r²SCAN run on tetragonal In2GaSbAs4 (I-42m) finished: volume = 28.3 Å³/atom
r²SCAN run on cubic BaCaTaNbO6 (F-43m), under uniaxial strain of +3% in the [001] direction, other dimensions fixed finished: density of states within about 0.2 eV of the Fermi level = 0.275 states/eV per atom, energy relative to the unstrained cell = 12.30 meV/atom, uniaxial stress, positive in tension = 9.348 GPa
MACE-MPA-0 (machine-learned potential) run on monoclinic RuNi2Cu3 (Pm), -1% isotropic strain within the (010) plane finished: volume = 11.9 Å³/atom
HSE06+D3 run on hcp Ar (P63/mmc), at 1 GPa (remark: doubtful: two programs disagree under rVV10) finished: hole mass (harmonic mean over directions) = 2.552 m_e
r²SCAN run on tetragonal Ca2MoSeO8 (I-4), sheared by +3.6% between the [110] and [001] axes finished: computed smallest direct gap = 4.215 eV
PET-MAD-S 1.6 (machine-learned potential) run on Ta3W (Immm) finished: volume = 17.5 Å³/atom
SevenNet-l3i5 (machine-learned potential) run on V11Mo (Immm), +1.5% uniaxial strain along [010] finished: volume = 13.7 Å³/atom
TM run on hexagonal Zr4O2SbS (P-6m2) finished: density of states within about 0.2 eV of the Fermi level = 0.524 states/eV per atom
HSE06+D3(BJ) run on triclinic C18H4Br4N4S4 (P-1) finished: computed band gap = 1.98 eV
r²SCAN run on rhombohedral TaV2MoO6 (R3), +1.6% isotropic strain within the (0001) plane finished: density of states within about 0.2 eV of the Fermi level = 0.268 states/eV per atom, spin polarisation near the Fermi level = -62.30 %, largest spin moment on one atom = 1.855 μB, energy relative to the unstrained cell = 2.467 meV/atom, mean in-plane stress, positive in tension = 2.766 GPa
PBEsol+SOC run on cubic KHgCl3 (Pm-3m) finished: density of states within about 0.2 eV of the Fermi level = 0.141 states/eV per atom
r²SCAN run on rhombohedral ZnCrF6 (R-3) finished: formation energy = -2.69 eV/atom
rev-vdW-DF2 run on tetragonal Al5PtPd2 (I4/mmm), cell parameters taken from Al5PtNi2 finished: density of states within about 0.2 eV of the Fermi level = 0.200 states/eV per atom
HSEsol run on monoclinic Ca3CdZn2N2As2 (Pm) finished: computed band gap = 0.68 eV
PBEsol+DMFT run on triclinic Pt2NiPdS8 (P-1) finished: largest lasting moment of a d shell in the paramagnet = 0.101 μB, largest instantaneous moment of a d shell = 1.020 μB, mass enhancement of the quasiparticles = 1.069
rSCAN run on trigonal ZrSn3S7Te (P3m1) finished: density of states within about 0.4 eV of the Fermi level = 0.168 states/eV per atom
PBEsol+D3(BJ) run on triclinic CuAs2O6 (P-1), -2.4% uniaxial deformation along [010] finished: largest spin moment on one atom = 0.586 μB
BEEF-vdW run on monoclinic HfZrS2Se2 (C2/m) finished: computed smallest direct gap = 0.594 eV
LDA run on triclinic C7H5N3S6 (P-1) finished: volume = 12.4 Å³/atom
LDA run on Ca6IrO (P-31m) (remark: doubtful: it includes the strain energy of another functional's geometry) finished: formation energy = -0.78 eV/atom
HSE06+D3(BJ) run on orthorhombic TaSe5 (Cmcm), +1% isotropic strain within the (100) plane finished: computed band gap = 0.00 eV
HSE06 run on Pt2ZnSi2 (C2/m) (remark: without LO-TO splitting) finished: highest zone-center phonon = 451 cm-1
vdW-DF-C09 run on tetragonal ordered Cs0.5Rb1.5S (P-4m2) finished: bulk modulus = 21 GPa
rVV10 run on C10H6N4O4 (Fmmm) (remark: doubtful) finished: hole mass (harmonic mean over directions) = 1.762 m_e
GW (G0W0@r2SCAN) run on monoclinic In2GaP2As (Cm) finished: computed band gap = 1.24 eV
r²SCAN run on tetragonal Cr5B3 (I4/mcm), -1.5% isotropic strain within the (001) plane finished: lattice constant a = 5.329 Å, lattice constant c = 9.964 Å, density = 6.864 g/cm³, mean distance to the nearest neighbour = 2.060 Å, shortest distance from B to its first shell of neighbours = 1.782 Å, longest distance from B to its first shell of neighbours = 2.491 Å [experiment: unstrained Cr5B3 (D8_l (Cr5B3 type), I4/mcm): a = 5.48 Å]
WC run on monoclinic Ag2ZnSiSSe3 (Cm), +1.2% isotropic strain within the (001) plane finished: computed smallest direct gap = 0.847 eV
HSE12s run on orthorhombic Mg6Pd2AlGa (Pmm2), +1% uniaxial deformation along [010] finished: density of states within about 0.2 eV of the Fermi level = 0.311 states/eV per atom, uniaxial stress, positive in tension = 0.871 GPa
r²SCAN run on monoclinic Tl2Rb2TeSe (C2/c) finished: hole mass (harmonic mean over directions) = 0.850 m_e
HSE03 run on MgZrPd2 (Fm-3m) finished: bulk modulus = 128 GPa
v2-sregTM run on monoclinic HfZrTi2Ni4Si4 (Cm), +2.4% uniaxial deformation along [100] finished: density of states within about 0.4 eV of the Fermi level = 0.647 states/eV per atom
TASK run on rhombohedral Ge6HfSe8 (R-3) finished: computed smallest direct gap = 1.952 eV